{"compound": "delafossite CoPdO2", "space_group": "No. 166", "method": "r²SCAN+U", "Δa/a_0 in percent at a ΔV/V_0 of 1%": 0.41, "percent change in lattice parameter c per 1% change in volume": 0.18}
{"compound": "Mg2SnSiAs4", "space_group": "No. 82", "method": "r²SCAN and r²SCAN+rVV10", "static dielectric constant κ": 11.5}
{"compound": "Ba3SiO", "space_group": "No. 74", "method": "HSE06+SOC", "carrier concentration n = p in the undoped material at 300 K [per cm³]": 6.5e+15, "carrier concentration n = p in the undoped material at 600 K [per cm³]": 7.5e+17, "carrier concentration n = p in the undoped material at 900 K [per cm³]": 5.9e+18}
{"compound": "FeB4O7", "space_group": "No. 11", "method": "r²SCAN+U and HSE06", "static dielectric constant κ": 9.0}